Simulation summary

Compound & Space group & Theory & Average P nearest-neighbor distance [Å] \\
\hline
In2Al2BP5 & Cm & hybrid DFT (HSE06) & 2.172 \\